Calculated properties

Crystal & Theory & Singlet TS entropy with respect to the isolated reactants (step 2 of 2, 298 K, 1 bar) [J/(mol K)] & Zero-point part of the activation enthalpy with respect to the separated reactants in step 2 of the 2-step singlet mechanism [kJ/mol] \\
\hline
vapor-phase conversion of WO$_{2}$Cl$_{2}$ and BBr$_{3}$ into WO$_{2}$BrCl and BBr$_{2}$Cl by exchange of ligands & ωB97X-D3(BJ) & -175.4 & 1.0 \\